[HSE06] ZnPt₃Fe in #15: calculated band gap = 0.00 eV
[r2SCAN shifted to the HSE06 gap] Cs₂ZnN₁₂ in #29: refractive index at 589 nm (along a) = 1.62, refractive index at 589 nm (along b) = 2.01, refractive index at 589 nm (along c) = 1.76
[r2SCAN+U] W₂BaO₆ in #12: electron mass (normal to the bc plane) = 2.5 m_e, electron mass (along b) = 10 m_e, electron mass (along c) = 20 m_e
[HSE06] ZrCe₂Na₃Se₆ in #12: calculated least direct gap = 0.59 eV
[r2SCAN] Ti6IrGe2 in P-62m: resistivity times mean free path along worst axis = 35.1 ×10⁻¹⁶ Ω m²
[r2SCAN] Sc2Ti2O5Se2 in I4/mmm: energy above hull = 72 meV/atom, cohesive energy = 6.28 eV/atom, density = 4.13 g/cm³
[r2SCAN] NpCa₂NaO₆ in #146, 237Np Mössbauer spectrum: isomer shift against NpAl2 (Np) = -84 mm/s, quadrupole coupling (Np) = 21.30 mm/s, field gradient Vzz (Np) = 10.9 ×10²¹ V/m², field gradient's asymmetry (Np) = 0.00
[HSE06] UCs₃Cl₇ in #8: sizes of the largest moments within atomic spheres (U) = 1.88 μB
[r2SCAN] Ag4AuZn2 in Pbam: nearest neighbours (Zn–Zn) = 2.58 Å, nearest neighbours (Ag–Zn) = 2.65 Å, nearest neighbours (Au–Zn) = 2.65 Å
[r2SCAN] RuCuBa₂O₆ in #139: energy of formation = -1.86 eV/atom
[r2SCAN] Fe₃LaGe₂ in #194: shear modulus = 56.1 GPa, Young's modulus = 142 GPa, Poisson ratio = 0.27, density = 7.24 g/cm³, hydrostatic bulk modulus = 101 GPa, universal anisotropy index = 0.27
[r2SCAN shifted to the HSE06 gap] TcNa₅O₆ in #12: refractive index at 589 nm (at 52° from c) = 2.41, refractive index at 589 nm (along b) = 2.43, refractive index at 589 nm (at 31° from a) = 2.46
[r2SCAN] HfV2Ru5B2 in P4/mbm: electrons per atom (filled shells, B 2p) = 2.4, band centre from the Fermi level (filled shells, B 2p) = -4.47 eV
[r2SCAN+rVV10] SnRaK₂Po₄ in #121, 119Sn Mössbauer spectrum: isomer shift against CaSnO3 or SnO2 (Sn) = 1.95 mm/s, quadrupole splitting (Sn) = -0.04 mm/s, field gradient Vzz (Sn) = 0.47 ×10²¹ V/m², field gradient's asymmetry (Sn) = 0.00
[r2SCAN] Ag₄Mg₃Y₂ in #164: volume = 21.4 Å³/atom
[r2SCAN] Ag₅Mg₇La in #44: resistivity times mean free path along worst axis = 18.9 ×10⁻¹⁶ Ω m²